Computed values

* BaZnSi3 (space group I4mm): MACE-MPA-0 (machine-learned potential) C44 31.84 GPa, isotropic Poisson ratio (VRH) 0.325, longitudinal sound speed in the polycrystalline material 4.439 km/s, isotropic aggregate V_S 2.261 km/s, elastic Debye temperature θ_D 273.8 K
* ordered In0.6Ga0.4P (space group R3m): PET-OMat-S (machine-learned potential) C44 31.80 GPa, isotropic Poisson ratio (VRH) 0.265, Vickers hardness H_V from an empirical formula 5.326 GPa, longitudinal sound speed in the polycrystalline material 5.020 km/s, isotropic aggregate V_S 2.837 km/s, elastic Debye temperature θ_D 324.8 K
* ZnAgCu (space group I4mm): PBEsol C44 77.61 GPa, Drude plasma energy ħω_p averaged over directions 8.840 eV, intraband plasma energy for polarisation parallel to the basal plane 9.032 eV, Drude plasma frequency for light polarized along c 8.443 eV, ρ × λ (directional average) 7.978 10⁻¹⁶ Ω m², in-plane ρ_0 × λ (⊥ c) 7.514 10⁻¹⁶ Ω m²
* Sr2AuAs (space group R-3m): PET-OMat-S (machine-learned potential) C44 23.04 GPa, isotropic Poisson ratio (VRH) 0.243, longitudinal sound speed in the polycrystalline material 3.059 km/s, isotropic aggregate V_S 1.782 km/s, elastic Debye temperature θ_D 182.8 K
* ordered W0.25Mo0.75N (space group P-3m1): MACE-MPA-0 (machine-learned potential) C44 202.8 GPa, isotropic Poisson ratio (VRH) 0.287, longitudinal sound speed in the polycrystalline material 8.127 km/s, isotropic aggregate V_S 4.440 km/s, elastic Debye temperature θ_D 685.8 K
* ordered Zr0.5Ti0.5C (space group P-3m1): PET-OMat-S (machine-learned potential) C44 161.0 GPa, isotropic Poisson ratio (VRH) 0.247, longitudinal sound speed in the polycrystalline material 8.462 km/s, isotropic aggregate V_S 4.906 km/s, elastic Debye temperature θ_D 715.2 K
* ordered Sn0.6Ge0.2Si0.2 (space group R3m): PBEsol C44 26.31 GPa, isotropic Poisson ratio (VRH) 0.271, Vickers hardness H_V from an empirical formula 4.260 GPa, longitudinal sound speed in the polycrystalline material 4.151 km/s, isotropic aggregate V_S 2.328 km/s, elastic Debye temperature θ_D 250.7 K
* Rb3BrI2 (space group P-3m1): SevenNet-l3i5 (machine-learned potential) C44 6.84 GPa, isotropic Poisson ratio (VRH) 0.349, longitudinal sound speed in the polycrystalline material 2.110 km/s, isotropic aggregate V_S 1.016 km/s, elastic Debye temperature θ_D 92.59 K
* Zr4C5 (space group I4/m): MACE-MPA-0 (machine-learned potential) C44 94.18 GPa, isotropic Poisson ratio (VRH) 0.270, longitudinal sound speed in the polycrystalline material 7.479 km/s, isotropic aggregate V_S 4.197 km/s, elastic Debye temperature θ_D 566.3 K
* CaSb2TiO6 (space group R3): PBEsol C44 19.97 GPa, highest Gamma-point phonon wavenumber of the calculated cell 674.7 cm^-1, isotropic Poisson ratio (VRH) 0.320
* ordered Cs0.5Na0.5SnCl3 (space group R3): PBEsol C44 5.69 GPa
* LaRuGe2 (space group R-3m): PBEsol C44 62.46 GPa, ρ × λ (directional average) 12.39 10⁻¹⁶ Ω m², in-plane ρ_0 × λ (⊥ c) 10.21 10⁻¹⁶ Ω m², c-axis resistivity scaling figure of merit (ρ_0λ) 21.61 10⁻¹⁶ Ω m²
* In4Al2PN5 (space group P3m1): PET-MAD-S 1.6 (machine-learned potential) C44 51.81 GPa, isotropic Poisson ratio (VRH) 0.319, Vickers hardness H_V from an empirical formula 8.266 GPa, longitudinal sound speed in the polycrystalline material 6.036 km/s, isotropic aggregate V_S 3.113 km/s, elastic Debye temperature θ_D 420.3 K
* NaLiGeF6 (space group P312): PET-MAD-S 1.6 (machine-learned potential) C44 22.79 GPa, isotropic Poisson ratio (VRH) 0.252, longitudinal sound speed in the polycrystalline material 4.548 km/s, isotropic aggregate V_S 2.619 km/s, elastic Debye temperature θ_D 380.2 K
* Zr3Ir2CuAl3 (space group P-62m): PET-MAD-S 1.6 (machine-learned potential) C44 107.0 GPa, isotropic Poisson ratio (VRH) 0.297, longitudinal sound speed in the polycrystalline material 5.150 km/s, isotropic aggregate V_S 2.766 km/s, elastic Debye temperature θ_D 357.5 K
* ferroelectric LiNbO3 (space group R3c): PET-OMAD-S (machine-learned potential) C44 60.85 GPa, isotropic Poisson ratio (VRH) 0.243, longitudinal sound speed in the polycrystalline material 6.566 km/s, isotropic aggregate V_S 3.826 km/s, elastic Debye temperature θ_D 576.7 K; vs experiment: C44 = 60.1 GPa (trigonal, single crystal, 293 K, ultrasonic), Poisson's ratio = 0.25, longitudinal speed of sound = 7340 m/s (single crystal, along transducer thickness), transverse speed of sound = 3.777 km/s (trigonal, single crystal, 293 K, Hill average of single-crystal constants, adiabatic, resonance), Debye temperature = 571 K (single crystal, from elastic constants, niobium-rich crystal, from measured elastic constants)